Simulation summary

Q: What does HSE06 give for interstitial H near the interface of amorphous HfO2 on amorphous SiO2 (2.3 Å into the amorphous SiO2 from interface 2, bonded to 1 O at charge +1, bonded to 1 Si at charge -1) (remark: one site in one model; shallow levels aren't counted; its depth differs with its charge)?
A: The equilibrium charge state for EF = E_VBM of a-HfO2 is 1 e and the equilibrium charge state at EF = EC in a-HfO2 is -1 e.

Task: estimate the HISS result for oxygen vacancy near the a-HfO2/a-Al2O3 interface (at a depth of 0.1 Å in amorphous Al2O3 from interface 1) (remark: one site in one model; shallow levels aren't counted; probably a metastable form; a lower structure may be missing).
Answer: equilibrium charge state for EF = E_VBM of a-HfO2 2 e